DFT results

According to r²SCAN+rVV10, the band of the Hf-O stretch of OH bonded to two Hf (the higher in wavenumber of 2 such; 2 modes per cell) at the reacting site after the step O-HfCl3* + H2O → O-HfCl2(OH)* + HCl (earlier: HfCl4 binds at O-H and loses Cl as HCl) on OH-terminated amorphous HfO2 (6.7 OH nm⁻²) (cell covering 1.2 square nanometres) (remark: such values missed their lab check in r2SCAN+rVV10; one small patch, and a learned potential made the glass; the product may have lower forms; less sure, as it couples to atoms that were held) has a harmonic vibrational frequency of the band's lowest mode of 495 cm^-1, a harmonic frequency ω of the band's highest-frequency mode of 522 cm^-1, a vibrational wavenumber (harmonic, probing field normal to the surface) of 495 cm^-1 and a harmonic wavenumber for an electric field parallel to the surface of 519 cm^-1.